Calculated properties

CaGe3 in Cmcm, orthorhombic, dilute Ga dopant | DFT-r2SCAN | Ga solution energy E_sol -0.07 eV | solution enthalpy ΔH_sol of Ga at the solid solubility limit 0.16 eV | volume change per Ga solute atom 2.2 Å^3 | enthalpy of solution at saturation relative to that from the pure element 0.22 eV
AlB2Co2(010) in Cmmm, orthorhombic | RPBE | hydrogen adsorption energy calculated with the RPBE functional -0.13 eV | nitrogen adsorption energy calculated with the RPBE functional -0.62 eV | RPBE adsorption energy difference E_ads(H) − E_ads(N) 0.49 eV
Mg3(SO4)2(SeO4) in Pnma | DFT-r2SCAN | shear modulus 46 GPa | tensile modulus 113 GPa
KN9Sc6Zr2(0001) in P-3m1, trigonal | DFT-r2SCAN | electron work function 1.80 eV